1. FeSrN2, (110) thin film, about 9 Å thick, orientation given in the ordered crystal's axes, with phosphorus in place of the outermost nitrogen: DFT (PBEsol) DOS within ~0.2 eV of EF 0.515 states/eV per atom
2. NbZr3Hf [P-1]: DFT (r2SCAN) DOS within ~0.2 eV of EF 1.168 states/eV per atom
3. (100)-oriented NiPdSrSb2 surface [P4/nmm], d_slab = 9.0 Å: DFT (r2SCAN) DOS within ~0.2 eV of EF 0.485 states/eV per atom
4. (100)-oriented Zn2AuLa8 surface [C2/m], d_slab = 9.0 Å: hybrid DFT (HSE06) DOS within ~0.2 eV of EF 0.874 states/eV per atom
5. CuSrAs [P-6m2]: r2SCAN+SOC DOS within ~0.2 eV of EF 0.180 states/eV per atom, ⟨vF⟩ 3.324 10⁵ m/s
6. LaRu2P2 [I4/mmm], (101) surface, 11.3 Å film: DFT (r2SCAN) DOS within ~0.2 eV of EF 0.679 states/eV per atom
7. (100)-oriented Au4Pd2Sr surface [I4/mmm], d_slab = 10.4 Å: HISS DOS within ~0.2 eV of EF 0.206 states/eV per atom
8. Sc4FeRh3 [I4/mmm], (100) surface, 11.2 Å film: DFT (PBEsol) DOS within ~0.2 eV of EF 0.779 states/eV per atom, spin polarization ratio near the Fermi energy -16.29 %, maximum local spin moment 2.194 μB
9. ZrAu2 [I4/mmm], (100) surface, 5.3 Å film: HISS (remark: doubtful) DOS within ~0.2 eV of EF 0.389 states/eV per atom
10. WTaN2 [P3m1]: hybrid DFT (HSE06) DOS within ~0.2 eV of EF 0.449 states/eV per atom
11. HfAu2Al [P63/mmc]: hybrid DFT (HSE06) DOS within ~0.2 eV of EF 0.346 states/eV per atom
12. TiCoPtGa, (100) film, about 10 Å thick, with Pb for the outermost Ga: BEEF-vdW DOS within ~0.2 eV of EF 0.843 states/eV per atom